First-principles data

We ran r²SCAN on silicon dioxide (SiO2) (space group C222) and found that its r2SCAN band gap without spin-orbit coupling is 6.55 eV. As measured, SiO2 (amorphous, fused silica) has a band gap of 9.0 eV (298 K). We ran r²SCAN on Cs4As2O7 (space group C2) and found that its r2SCAN band gap without spin-orbit coupling is 4.39 eV. When SrSn2Te3 (space group P-3m1) is calculated with r²SCAN, the r2SCAN band gap without spin-orbit coupling is 0.87 eV. We ran r²SCAN on Fr4HfS4 (space group I-42m) and found that its r2SCAN band gap without spin-orbit coupling is 3.19 eV. We ran r²SCAN on In2Sn2Se5 (space group C2/m) and found that its r2SCAN band gap without spin-orbit coupling is 0.29 eV. We ran r²SCAN on Ba3Sb2Se7 (space group C2/c) and found that its r2SCAN band gap without spin-orbit coupling is 1.47 eV. We ran r²SCAN on KCaBr3 (space group Pnma) and found that its r2SCAN band gap without spin-orbit coupling is 5.52 eV. When AgPS (space group Pnma) is calculated with r²SCAN, the r2SCAN band gap without spin-orbit coupling is 0.36 eV. When Li3AlN2 (space group Ia-3) is calculated with r²SCAN, the r2SCAN band gap without spin-orbit coupling is 3.57 eV. Experiment gives it a band gap of 4.4 eV (cubic). When BeCdSn2P4 (space group I-4) is calculated with r²SCAN, the r2SCAN band gap without spin-orbit coupling is 1.17 eV. When BiAl2Te4 (space group P4/nnc) is calculated with r²SCAN, the r2SCAN band gap without spin-orbit coupling is 1.85 eV. We ran r²SCAN on C6H5N3O3 (space group P21/c) and found that its r2SCAN band gap without spin-orbit coupling is 2.48 eV.